Simulation summary

| formula | space group | system | functional | remark | result |
|---|---|---|---|---|---|
| SnGe4C | Cm | (010) surface, 3.8 Å film | PBEsol | - | surface energy γ 0.67 J/m² |
| L12 TiIr3 | Pm-3m | Lu substituting for Ti, 1 in 8 | PET-OMat-S (machine-learned potential) | - | substitutional energy 0.81 eV |
| AuHf3N | R-3m | substitutional phosphorus impurity at the nitrogen site, 1 in 7 | PBEsol | - | substitutional energy 4.03 eV |
| In4Ga2AlP7 | R3m | neutral In vacancy (site 4 of 4), 42-atom cell | r2SCAN+D3(BJ)-ATM | doubtful: the moment doesn't fit the electron count, so bands are partly filled on this k-mesh | net magnetic moment of the simulation cell (spin only) 1.708 Bohr magnetons; maximum atom-resolved spin moment 0.458 Bohr magnetons |